{"compound": "supported Au_3 cluster on Ru(0001) with a quarter-monolayer (2×2) adlayer of hcp-site O", "system": "lowest total energy among the structures sampled, no cluster-surface reaction", "method": "DFT (PBEsol)", "remark": "the same calculation in r2SCAN+rVV10 missed its lab check", "Eb/n relative to isolated adatoms (positive = attractive) [eV]": 0.15, "dissociation energy for loss of one atom as an isolated adatom [eV]": 0.27, "E/atom above the bulk metal [eV]": 0.45, "cluster binding energy per atom with respect to atoms in vacuum (> 0 if bound) [eV]": 3.28}
{"compound": "monoclinic ZnGaInO4", "space_group": "P2/m", "system": "N_O-W_In, Ga and Zn in ordered rows, defect charge +2, In site: In–O 2.17–2.23 Å (×6), and O site: O–Ga 1.94 Å (×1), O–In 2.21–2.23 Å (×3)", "method": "DFT (r2SCAN)", "remark": "such values missed their lab check", "initial-state EB(defective) − EB(pristine) for O 1s, averaged over 2 atoms 2.2 Å from the defect center [eV]": 1.32, "initial-state EB(defective) − EB(pristine) for O 1s, averaged over 2 atoms 2.3 Å from the defect center [eV]": 1.38, "initial-state chemical shift of the oxygen 1s binding energy for one atom 3.0 Å from the centre of the defect, referenced to the perfect lattice [eV]": 0.59, "initial-state chemical shift of the oxygen 1s binding energy for one atom 3.2 Å from the centre of the defect, referenced to the perfect lattice [eV]": 0.51, "initial-state chemical shift of the oxygen 1s binding energy for one atom 3.3 Å from the centre of the defect, referenced to the perfect lattice [eV]": 0.87, "initial-state EB(defective) − EB(pristine) for O 1s, averaged over 2 atoms 3.4 Å from the defect center [eV]": 0.85}
{"compound": "α-quartz SiO2", "system": "Sn_Si-V_O, charge +1, spin 1/2, about C1 symmetry, nucleus: Si with 4 O at 1.58 to 1.81 Å, part of the defect, 4.13 Å from the atom with the most spin", "method": "PBEsol on HSE06 geometries", "remark": "this charge is never the stable one", "local spin population from Voronoi analysis [electrons]": 0.002}
{"compound": "monoclinic HfO2", "space_group": "P2_1/c", "system": "Sn_Hf center, isotropic average, with 1e20 neutral defects per cm³", "method": "PBEsol (partly with r2SCAN force constants) + T-matrix and Boltzmann transport", "remark": "the same calculation in r2SCAN missed its lab check; the host's anharmonic force constants fit less well than usual", "LTC at room temperature with the defect modelled solely by its mass difference ΔM [W/(m K)]": 12.9, "LTC at room temperature with the defect modelled solely by changes in interatomic force constants [W/(m K)]": 12.6}